DFT results

DFT (r2SCAN) run on CoPt2 (Immm, No. 71) finished: density = 17.64 g/cm3, signed distance to the hull of all other phases (positive above) = 53 meV atom⁻¹, E_coh = 5.46 eV atom⁻¹, density of states at the Fermi level = 0.66 per eV per atom
vdW-DF-cx run on Ta3SeS8 (P21/m, No. 11) finished: formation enthalpy = -0.91 eV atom⁻¹
hybrid DFT (HSE06) run on CuZnAuSiTe4 (I-4) finished: calculated E_g = 1.12 eV
DFT (r2SCAN) run on K3CuSn4 (Pmmn, No. 59), (010) slab finished: γ_surf = 0.25 J m⁻²
hybrid DFT (HSE06) run on Li2HfTaIrPtGa2 (R3m, No. 160) finished: calculated E_g = 1.98 eV
DFT (LDA) run on NbMo4N3 (C2/m, No. 12) finished: V/N = 11.3 Å³/atom
DFT (r2SCAN) run on Co2Ni2Pt (I4/mmm, No. 139) finished: max. atomic moment = 2.08 Bohr magnetons, magnetic polarization J = 1.13 T, magnitude of the spin polarization at the Fermi level = 55 %, FM stabilisation energy against the most favourable competing order = 24 meV per magnetic atom
r2SCAN+rVV10 run on Ga7GeAs3S4 (R3m, No. 160) finished: formation enthalpy = -0.55 eV atom⁻¹